Calculated properties

[HSE06 on r²SCAN geometries] amorphous Ga2O3, Ga atom (bonded to 4 O at 1.79 to 1.88 Å), defect-free, quenched sample 5 (remark: such values missed their lab check; a learned potential made the glass; the sign means little, as η is near 1): ⁷¹Ga quadrupole coupling C_Q (eQV_zz/h) = -22.2 MHz
[r²SCAN ΔSCF on r²SCAN+rVV10 geometries] bare GaAs(110), surface Ga atom (bonded to 3 As, and to N of the adsorbate; 0.2 Å below the adsorbate-free surface's top heavy atom; one of 2 alike) beside intact adsorbed Zr(NMe2)4, coverage 0.74 per nm² (remark: its lab check passed, but had no case like this; its calibration, in a metal, may not carry over): BE(Ga 2p3/2) relative to E_vac of the surface prior to adsorption (single-line experimental calibration) = 1121.81 eV
[BEEF-vdW on rev-vdW-DF2 geometries] pristine (110) face of RuO2, ordered monolayer of the phosphonic acid C18H39O3P (R-PO(OH)2 → RPO3H* + H*, R = octadecyl, H* on a surface anion), 2.55 molecules per nm², 1 per cell (remark: this kind of calculation missed its lab check; r2SCAN+rVV10's magnetism here may be an artefact; such changes were mostly too negative; without spin, though the layer may be magnetic): WF shift vs. uncoated substrate = -0.62 eV
[HSE06 on r²SCAN geometries] amorphous phase of In-Ga-Zn-O with 2:1:3 cation stoichiometry, Zn atom (bonded to 4 O; 2.48 Å from the defect) at interstitial H (charge -1; as a hydroxyl; nearest metals Zn at 2.3 Å, Zn at 2.3 Å, Zn at 2.5 Å, Zn at 2.6 Å and Zn at 2.8 Å) (remark: such values missed their lab check; a learned potential made the glass; metals trap two of the electrons, and in HSE06 such forms are almost never as stable as charge +1; includes a lasting rearrangement of the glass; the sign means little, as η is near 1): zinc-67 quadrupolar coupling C_Q = 17.7 MHz